HgBe₄S₅ (space group I4̄m2), -3% uniaxial strain along [110] by PBEsol → mean atomic volume 16 Å³/atom
AgAuBr2Cl2 (space group P-1) by HSE06+D3(BJ) → mean atomic volume 26 Å³/atom
HgIn2Se2Te2 (space group C2) by r2SCAN+rVV10 → mean atomic volume 32 Å³/atom
Ga₃Al₂P₃Sb₂ (space group Imm2), -2% biaxial strain in the (001) plane by r2SCAN+D3(BJ) → mean atomic volume 23 Å³/atom
MnFePdGa (space group F4̄3m) by PBEsol → mean atomic volume 13 Å³/atom
Ba₂SrRuS₆ (space group I4/m) by SevenNet-l3i5 (machine-learned potential) → mean atomic volume 25 Å³/atom
Mo₃TiC₂Ge₂ (space group P3m1) by r2SCAN+SOC → mean atomic volume 13 Å³/atom
HfTaNb2C4 (space group Cmmm) by MS0 → mean atomic volume 11 Å³/atom